Simulation summary

Task: estimate the r2SCAN meta-GGA result for tetragonal AlMo2B2 [I-4m2].
Answer: volume 11.1 Å³/atom

Q: What does HSE06 hybrid DFT give for pyrochlore Lu2Ti2O7 [Fd-3m]?
A: The volume is 11.3 Å³/atom.